NbP (#194), atoms initially in the NiAs-type arrangement | PBEsol | formation energy: -1.06 eV per atom